First-principles data

crystal, case, theory, shortest distance from the molecule's C to the surface's W [Å], shortest distance from the molecule's N to the surface's W [Å], increase in d(C-C) over its gas-phase value for the adsorbed molecule's most stretched C-C bond [%], net charge of the adsorbed molecule by Bader charge analysis [e]
bare W(110), "aniline adsorbed, 1.13 nm² cell", r2SCAN+rVV10, 2.19, 2.28, 6, -1.12